Computed values

HSE06 on r2SCAN geometries run on amorphous HfO₂ with one added Cu atom, E_F at midgap (remark: not checked against measurements; a learned potential made the glass) finished: thermodynamically stable charge state = 1 e
r2SCAN on r2SCAN+rVV10 geometries run on pristine CoSi₂(111) terminated by a complete Si–Co–Si triple layer, adsorbed atomic N, adsorbed at an areal density of 0.91/nm² (remark: a bond of the surface opens) finished: adsorbate-modified work function = 5.08 eV
RPBE on r2SCAN geometries run on Os (P63/mmc), Cu migration by the vacancy mechanism, on Os's site, paired with a vacancy of Os (remark: not checked against measurements) finished: barrier to migration parallel to the (001) plane = 2.71 eV, E_m (3D), upper bound = 2.83 eV, energy of the highest solute–vacancy exchange transition state above the lowest-energy solute–vacancy pair = 1.18 eV, solute–vacancy binding enthalpy at 0 K (positive when the pair is bound) = 0.32 eV
scalar-relativistic MP2 run on neutral F atom interacting with a neutral Br atom in vacuum, lowest electronic state found, classical scattering, repulsive part of the potential, vs. center-of-mass energy (remark: not checked against measurements) finished: transport cross section at 100 eV = 2.60 Å², transport cross section at 300 eV = 1.61 Å², transport cross section at 1000 eV = 0.774 Å², transport cross section at 3000 eV = 0.347 Å²
RPBE ΔSCF on r2SCAN+rVV10 geometries run on Ru(0001) with 1 ML of H in fcc sites, C atom (in C4HF6; bonded to 2 F and C) of reacted hexafluorobutadiene (turned into C4HF6 (with H from the slab, on Ru)), adsorbed at an areal density of 0.99/nm² (remark: its lab check passed, but had no case like this; other products may be lower) finished: C 1s binding energy (referenced to the Fermi level, calibrated to one measured line) = 288.06 eV
HSE06 run on (Zn, Hf)-codoped w-Al₀.₆₇Sc₀.₃₃N with Zn on 8.33% and Hf on 8.33% of cation sites, fully relaxed, single Al₂₄Sc₁₆Hf₄Zn₄N₄₈ SQS (remark: not checked against measurements) finished: lattice constant a = 3.338 Å, c-axis lattice parameter = 4.971 Å
r2SCAN run on β-Ga₂O₃, nitrogen-on-oxygen substitution, three-coordinate oxygen site bonded to two tetrahedral gallium atoms, charge-neutral, 1 unpaired spin finished: shortest N–Ga distance around N (×2) = 1.88 Å, N–Ga stretching force constant for the 2 nearest Ga neighbors = 13.6 eV/Å², distance between N and its 3rd closest Ga neighbor = 1.95 Å, N–Ga bond-stretching force constant k (3rd closest Ga atom) = 9.0 eV/Å²
ωB97M-V/SMD//B3LYP-D4 run on aqueous cleavage of the Si-Si bond of SiH-Si at a corner of a ten-atom cage cut from silicon and capped with H, as on a (111) face (a cluster model of silicon) by F⁻, explicit solvation by 3 further H2O, 1 mol dm⁻³ etchant, by an associative mechanism (remark: this method missed its lab check; no saddle was found, so a constrained structure stands in for it) finished: second-transition-state electronic energy ΔE measured from the isolated reactants (Si–Si bond scission) = 39.5 kJ mol⁻¹, electronic energy of TS3 (Si–O bond formation) relative to separated reactants = 43.3 kJ mol⁻¹
PW6B95-D3(BJ)//ωB97X-D3(BJ) run on reactant complex of the gas-phase reaction Mo(MeCp)(CO)(NO) + Si(OH)2(OSiH3)2 → MoH(OSi(OH)(OSiH3)2)(MeCp)(CO)(NO), singlet; second reactant: a molecular model of a geminal silanol; surface modeled: silica (remark: not checked against measurements) finished: relative enthalpy at 298 K (vs. separated reactants) = -162.0 kJ mol⁻¹
RPBE run on P substituting for Co at the coincidence interface of Si-terminated CoSi2(111) with Ta-terminated WC-type TaN(0001), interfacial solute density of one atom per 0.86 nm², 7:12 surface cells in coincidence at 10.9°, TaN side strained by -2.2% and -2.2% (remark: the same calculation in r2SCAN missed its lab check; an idealized interface, with no sites tried inside the TaN; the conductor would break within itself first) finished: change in Griffith work of interfacial separation per solute atom (Rice-Wang, negative if embrittling), solute on the TaN fracture surface = -2.11 eV
ωB97M-V//ωB97X-D3(BJ) run on gas-phase dissociative ionization e⁻ + Rh(MeCp)(CO) → Rh(MeCp)⁺ + CO + 2 e⁻ (remark: not checked against measurements; a ground state's spin is unsure) finished: thermodynamic energy threshold E_thr at 0 K = 8.09 eV
r2SCAN run on P42/nmc HfO₂ containing 6.25 cation% Y, 6.25 cation% Sc and compensating vacancies on 3.12% of O sites, fully relaxed, single Hf₂₈Y₂Sc₂O₆₂ SQS (remark: the same calculation in r2SCAN+rVV10 missed its lab check; the tetragonal cell is distorted, and is tetragonal only on average) finished: relative energy (polar Pca2_1 phase = 0) = -5.5 meV per formula unit
r2SCAN+rVV10 run on m-Hf₀.₅Zr₀.₅O₂(100) surface (P21/c phase), with water at a chemical potential of -1.0 eV from a free molecule's energy at 0 K, lowest termination found (remark: not checked against measurements) finished: water coverage = 7.3 H2O per nm²
HSE06 run on h-BN (P63/mmc), Nb on B's site finished: spectral width of the emission at T = 300 K (h⁺ capture, initial q = 0) = 0.54 eV
r2SCAN-D4/SMD//B3LYP-D4 run on aqueous oxidation of the Si-Si bond of Si(OH)-Si across the dimer of a nine-atom cage cut from Si(100) and capped with H (a cluster model of silicon) by H2O2, with 3 extra water molecules treated explicitly, 1 mol L⁻¹ etchant, oxidation via a multistep mechanism (remark: this method missed its lab check) finished: G(reactant complex) − G(separated reactants) at 25 °C = 16.8 kJ mol⁻¹, ΔG(INT) vs. separated reactants (adduct, 25 °C) = 60.7 kJ mol⁻¹, G_rel of TS2 (Si–O formation, Si–Si and O–O scission, 2 × H transfer, 25 °C, zero at isolated reactants) = 48.5 kJ mol⁻¹, Gibbs free energy of the product complex relative to the separated reactants at 25 °C = -482.7 kJ mol⁻¹
r2SCAN+rVV10 run on clean Cu(111), Br atom (in Br2Sn; bonded to Sn, and to 3 Cu of the surface; one of 2 alike) of reacted SnBr4 (split into Br2Sn (on Cu) and 2 × Br (on Cu)), adsorbed at an areal density of 1.14/nm² (remark: other products may be lower) finished: bond length d(Br-Sn) = 2.91 Å, minimum Br–Cu bond distance to the substrate = 2.62 Å, longest Br–Cu bond length to the surface = 2.67 Å, perpendicular height above the outermost heavy atom of the adsorbate-free substrate = 2.2 Å